DFT results

When the reaction O-H* + Hf(NMe2)4 → O-Hf(NMe2)3* + HNMe2 (Hf(NMe2)4 = tetrakis(dimethylamido)hafnium) at a full inhibitor layer of hexafluoroacetylacetone (enol) (bound by Hhfac + OH* → C5HO2F6* + H2O; 2.5 per nm²) on amorphous HfO$_{2}$ with 6.7 OH/nm² (1.19 nm² surface unit cell) is calculated with rev-vdW-DF2//r2SCAN+rVV10 (remark: not checked against measurements; a surface atom is drawn up, over an unknown barrier; one patch of a glass that a learned potential made), the ΔE$_{r}$ for forming the adsorbed products from the non-interacting reactants is 1.06 eV and the ΔE$_{r}$ for non-interacting reactants going to non-interacting products is 0.72 eV.
We ran r2SCAN+rVV10 on one NH3 molecule in amorphous SiO2 (at one cell's lowest site, centred 2.22 Å from the nearest atom of the undisturbed glass, closest contact N to Si 2.02 Å, at rest) (remark: a learned potential made the glass) and found that its 7th highest harmonic frequency of the guest (host atoms fixed) is 790 cm^-1, its 8th highest harmonic frequency of the guest (host atoms fixed) is 740 cm^-1, its 9th highest harmonic frequency of the guest (host atoms fixed) is 380 cm^-1, its 10th highest harmonic frequency of the guest (host atoms fixed) is 280 cm^-1, its 11th highest harmonic frequency of the guest (host atoms fixed) is 220 cm^-1 and its 12th highest harmonic frequency of the guest (host atoms fixed) is 170 cm^-1.
When the second intermediate in the aqueous cleavage of the Si-N bond of Si(NH2)3-NHSiH3 (a cluster model of silicon nitride) by water (helped by H2PO4⁻) (3 further explicit waters, etchant at 1 mol/L, associative path; at this point: adduct) is calculated with B3LYP-D4/C-PCM, the interatomic distance r(Si-N) for the bond to the departing group is 1.737 Å, the interatomic distance between Si and O in the new bond is 1.729 Å and the new bond–leaving group bond angle is 93 °.
We ran PBEsol on HSE06 geometries on C on O's site in wurtzite ZnO (P63mc) (charge -1, spin 1/2, about C1 symmetry, nucleus: O with 4 Zn at 1.95 to 2.03 Å, 3.24 Å from the atom with the most spin, mean of 2 alike) and found that its isotropic hyperfine interaction with the oxygen-17 nucleus is -12.0 MHz, its oxygen-17 anisotropic hyperfine constant b, defined by A∥ = a + 2b is -4.75 MHz, its ¹⁷O nuclear quadrupole coupling e²Qq/h is 0.28 MHz and its N↑ − N↓ in the atom's Voronoi cell is 0.029 electrons.
We ran r2SCAN+rVV10 on Cl adsorbed at 11.9 nm⁻² on Ru(0001) bearing a 0.25 ML (2×2) adlayer of hcp-site O (surface unit cell of 1.01 nm²) (remark: a rebuilt layer, which a real surface needn't reach) and found that its mean Bader charge before the modification, lifted surface Ru bonded to 5 Cl of the added atoms is 0.11 e, its mean Bader charge on the modified surface, lifted Ru bonded to 5 added Cl is 1.19 e, its mean length of the intact back bonds to O, Ru before the modification (lifted surface Ru bonded to 5 Cl of the added atoms) is 2.524 Å and its mean length of the intact back bonds to O, Ru after the modification (lifted surface Ru bonded to 5 Cl of the added atoms) is 2.620 Å.
We ran r2SCAN with semicore states on an O atom (bonded to 3 In and 1 Zn at 1.96 to 2.42 Å) in non-crystalline In–Ga–Zn oxide with [In]:[Ga]:[Zn] = 2:1:1 (defect-free quenched configuration #6) (remark: such values missed their lab check; a learned potential made the glass) and found that its ¹⁷O quadrupolar coupling constant C_Q is 3.22 MHz.
We ran PBE0-D3(BJ)//ωB97X-D3(BJ) on the EI fragmentation pathway AgI + e⁻ → Ag⁺ + I + 2e⁻ (gas phase) (remark: not checked against measurements; includes a large, rough spin-orbit shift) and found that its thermochemical threshold at 0 K is 10.02 eV.
We ran HSE06 on r2SCAN geometries on a Zn atom (neighbours O at 2.02, 2.03, 2.03 and 2.07 Å; nearest metal Zn at 2.88 Å; 1.96 Å from the defect) at an O vacancy (charge +1; the missing O was bonded to 1 Ga and 2 Zn; nearest metals Ga at 1.8 Å, Zn at 2.0 Å, Zn at 2.3 Å, Zn at 3.1 Å and Zn at 3.1 Å) in non-crystalline In–Ga–Zn oxide with [In]:[Ga]:[Zn] = 1:1:4 (remark: not checked against measurements; a learned potential made the glass; the isotropic part lacks core polarization; this form is never the stable one in HSE06) and found that its isotropic part of the ⁶⁷Zn hyperfine interaction is 25.4 MHz, its ⁶⁷Zn hyperfine tensor eigenvalue closest to zero is 20.8 MHz, its intermediate-magnitude ⁶⁷Zn A-tensor principal component is 24.0 MHz and its principal value of A(⁶⁷Zn) with the largest magnitude is 31.4 MHz.